DFT results

r2SCAN+U predicts that trigonal PuTlNaBr6 (space group P-31c) has a Pu atomic magnetic moment μ(Pu) of 4.04 μ_B and a Br atomic magnetic moment μ(Br) of -0.04 μ_B.

DFT-r2SCAN predicts that tetragonal CoCa2LiN2 (space group P42/mnm) has a Co atomic magnetic moment μ(Co) of 1.57 μ_B and a N atomic magnetic moment μ(N) of 0.13 μ_B.